Calculated properties

Compound; Symmetry; System; Method; Remark; Result
the reaction BH2OC(CH3)(CHC(CH3)(O))* → acac* + BH2* on Rh(111); -; acac: acetylacetonate; harmonic transition-state theory on r2SCAN+rVV10//rev-vdW-DF2; "the same calculation in rev-vdW-DF2 missed its lab check on barriers; the slab's lower magnetic state isn't used"; "log10 of the forward rate coefficient in s⁻¹ at 200 °C 6.5; log10 of the forward rate coefficient in s⁻¹ at 300 °C 7.7; log10 of the forward rate coefficient in s⁻¹ at 400 °C 8.5; 300 °C reverse rate constant per site at unit coverages, log10(k/s⁻¹) 7.9; base-10 logarithm of the reactive sticking coefficient at 300 °C 0.0"
perovskite CaZrO3; -; (001) film at +1% biaxial strain, space group P21/m; r2SCAN+rVV10; not checked against measurements; "mean Ca–X distance (X = bonded atom) 2.452 Å; shortest bond distance involving calcium 2.330 Å; effective coordination number (ECN) of calcium 6.3; maximum displacement of calcium atoms from their ideal sites 0.31 Å; mean Zr–X distance (X = bonded atom) 2.105 Å; shortest bond distance involving zirconium 2.084 Å"
tetragonal HfO2:Ce (P42/nmc, Ce at 6.25% of cations); -; Hf30Ce2O64 SQS supercell, one configuration, matched to the polar phase's (001) plane at -1% biaxial strain, own lowest-energy orientation; r2SCAN+rVV10; not checked against measurements; "shortest cell edge in the pseudocubic setting 4.996 Å; intermediate edge length of the pseudocubic cell 5.093 Å; largest of the three pseudocubic cell lengths 5.199 Å"
pseudomorphic Ir overlayer on Rh(110); -; -; r2SCAN+rVV10; -; in-plane biaxial strain relative to the film's own bulk fcc (110) (positive = tensile) -1.2 %
gaseous SnH3(NEt2); -; name: (diethylamido)trihydridotin; ωB97M-V//ωB97X-D3(BJ); "not checked against measurements; the ion is at best metastable"; "adiabatic electron affinity E_ea -0.22 eV; VDE of the anion 1.29 eV"
OH-terminated amorphous Al2O3 (7.2 OH nm⁻²); -; reaction O-H* + HfCpCl3 → O-Hf(C5H5)Cl2* + HCl (HfCpCl3 = trichloro(cyclopentadienyl)hafnium), slab cell with a surface area of 1.11 nm²; ωB97M-V//r2SCAN+rVV10; "not checked against measurements; one patch of a glass that a learned potential made; other bonds change too; the slab has a lower form"; "reaction energy from the separated reactants to the adsorbed products -1.20 eV; reaction energy between isolated reactants and isolated products -0.72 eV; desorption energy of the gaseous by-product 0.47 eV"
a free-standing (111) film of 6 cation layers cut from polar orthorhombic (Pca21) ZrO2; -; polar axis c, 1×2 cell, with 2 × (OH⁻ added on the positive face and H⁺ added on the negative face) per 92 Å² cell; r2SCAN+rVV10; not checked against measurements; "polar displacement at the film center normalized to the bulk value (along the bulk polar direction) 103 %; mid-film cation–anion polar displacement (in-plane magnitude) 0.238 Å; mid-slab polar offset of cations from anions in the direction of the positive surface 0.181 Å"
diamond cubic Si; Fd-3m; interstitial Ar, neutral, 1e20 defects/cm³; PBEsol (partly with r2SCAN force constants) + T-matrix and Boltzmann transport; the same calculation in r2SCAN missed its lab check; κ_L (300 K, massless defect, IFC perturbation only) 90.9 W/m·K
surface reaction SiH2CH3_ads → CH3_ads + SiH2_ads at the Co/Si-terminated (110) surface of CoSi2; -; -; rev-vdW-DF2; this method missed its lab check; E_TS − E_IS, with the adsorbed reactant as initial state 1.14 eV
the reaction CH2N* → CH2* + N* on Mo(111); -; -; rev-vdW-DF2; -; "transition-state C–N bond length for the bond being broken 1.90 Å; imaginary frequency of the transition state (magnitude, rigid slab) 502 cm-1; Bader charge on the adsorbate in the transition state (net) -1.59 e; change in forward activation energy on including zero-point energy -0.12 eV"
the gas-phase dissociative electron attachment e⁻ + MgCl(SH) → MgCl⁻ + SH; -; -; B2GP-PLYP-D3(BJ)//ωB97X-D3(BJ); not checked against measurements; reaction threshold energy from thermochemistry at 0 K 1.98 eV
reaction IrH(PF3)4(g) + SiCl4(g) + 3/2 H2(g) → IrSi(s) + 4 PF3(g) + 4 HCl(g); -; -; ωB97M-V with measured sublimation enthalpies and rev-vdW-DF2's formation energy of the solid; this method missed its lab check; reaction enthalpy at 298 K 4.10 eV
gaseous As(NMe2); -; name: (dimethylamido)arsenic; ωB97M-V//ωB97X-D3(BJ); "the singlet is spin-contaminated, so the true gap may differ much; a ground state's spin is unsure"; electronic energy difference (singlet minus triplet) -0.01 eV
amorphous In-Zn oxide (In:Zn = 1:2); -; O atom (bonded to 1 In and 3 Zn at 1.97 to 2.12 Å), defect-free, quenched sample 1; HSE06 on r2SCAN geometries; "such values missed their lab check; a learned potential made the glass"; ¹⁷O NMR quadrupolar coupling parameter C_Q -2.00 MHz
zinc-blende SiGe; F-43m; vacancy of Si next to interstitial H, an ordered alloy, charge -2, spin 1/2, about Cs symmetry, nucleus: Si with 4 Ge at 2.40 Å, 6.19 Å from the atom with the most spin, mean of 2 alike; hybrid DFT (HSE06); the isotropic part lacks core polarization; "²⁹Si HFC A_xx (principal value of smallest magnitude) -5.69 MHz; intermediate-magnitude principal value of the ²⁹Si hyperfine tensor -5.98 MHz; largest-magnitude principal component of A(²⁹Si) -8.76 MHz"
gas-phase dissociative ionization e⁻ + Se(NMe2) → Se⁺ + NMe2 + 2 e⁻; -; -; PBE0-D3(BJ)//ωB97X-D3(BJ); not checked against measurements; reaction threshold energy from thermochemistry at 0 K 12.24 eV